Computed values

compound & method & remark & bond dissociation energy D_0 [eV] \\
\hline
the gas-phase dissociation Zr(NH2)2(NMe2)2 → Zr(NH2)2(NMe2) + NMe2 & r2SCAN-D4//ωB97X-D3(BJ) & not checked against measurements & 3.46 \\
gas-phase dissociation GaMe(vinyl) → Ga(vinyl) + CH3 & CCSD(T)//ωB97X-D3(BJ) & not checked against measurements & 1.35 \\
gas-phase dissociation TaCl4(NHMe) → TaCl4 + NHMe & PBE0-D3(BJ)//ωB97X-D3(BJ) & not checked against measurements & 3.37 \\
the gas-phase dissociation Rh(OMe)2 → Rh(OMe) + OCH3 & ωB97M-V//ωB97X-D3(BJ) & not checked against measurements; unsure, as CCSD(T) disagrees & 2.90 \\
the gas-phase dissociation BMe3(PH3) → BMe3 + PH3 & CCSD(T)//ωB97X-D3(BJ) & not checked against measurements & 0.06 \\
gas-phase dissociation Ga(EtCp)Me → GaMe + EtCp & PBE0-D3(BJ)//ωB97X-D3(BJ) & not checked against measurements & 1.24 \\
reaction Ge(CF$_{3}$)(g) → Ge(g) + CF$_{3}$(g) & CCSD(T)//ωB97X-D3(BJ) & not checked against measurements; an atom's spin-orbit lowering may be too small & 2.56 \\
the gas-phase dissociation BH2(NH2) → BH2 + NH2 & PBE0-D3(BJ)//ωB97X-D3(BJ) & not checked against measurements & 5.95 \\